Simulation summary

When Ba4CuAu2 [C2/m] is calculated with r2SCAN (remark: doubtful: the cell and its end members may not have kept one structure), the mixing energy relative to Ba4Au3 and Ba4Cu3 in the C2/m structure is -0.589 meV atom⁻¹.